## the gas-phase dissociative electron attachment e⁻ + AgCl(NH3) → Ag(NH3)⁻ (as loosely held pieces) + Cl
ωB97M-V//ωB97X-D3(BJ) results
remark: not checked against measurements
thermochemical threshold Eth(0 K): 3.22 eV

## dissociative electron ionisation of an isolated (CH2SiH3)2 molecule giving neutral SiH3CH2CH2SiH2, H⁺ and 2 outgoing electrons, parent molecule: 1,4-disilabutane
B2GP-PLYP-D3(BJ)//ωB97X-D3(BJ) results
remark: not checked against measurements
thermochemical threshold Eth(0 K): 17.41 eV

## PtAl2(210) surface (Fm-3m), outer planes as cut: Pt/Al2/Pt/Al2 at depths of 0.0/0.7/1.3/2.0 Å
r2SCAN+rVV10//rev-vdW-DF2 results
remark: not checked against measurements
surface energy per unit area (at mid-range chemical potentials): 2.10 J m⁻²

## wurtzite AlN with Yb on 4.17% of the cation sites, stress-free, one quasi-random Al46Yb2N48 cell, single domain
LDA results
remark: not checked against measurements
elastic modulus C11: 375 GPa
elastic modulus C12: 143 GPa
elastic modulus C13: 118 GPa
elastic modulus C33: 343 GPa
elastic modulus C44: 109 GPa